According to r2SCAN with independent particles and r2SCAN0's gap, AgIrF7 [Pnma, no. 62] (gap: own, wavelength: 589, thickness: 500) has a spread of the absorption onset energy E_onset between polarisations of 0.06 eV, an abs. coeff. (589 nm) of 0.00 per μm, a photovoltaic efficiency limit for an absorber thickness of 500 nm of 3.2 %, a high-frequency dielectric constant ε_∞ in the independent-particle approximation of 3.67 and an Abbe value of 6.0.